Simulation summary

rock-salt MgS [Fm-3m] by WC (remark: doubtful: it includes the strain energy of another functional's geometry) → relative energy vs. the P42/mnm polymorph -172.3 meV per atom
BeO [F-43m] by RPA@r2SCAN → relative energy vs. the P42/mnm polymorph -15.02 meV per atom
Zr2N [Pnnm] by HSE12s+SOC (remark: doubtful: it includes the strain energy of another functional's geometry) → relative energy vs. the P42/mnm polymorph 0.04 meV per atom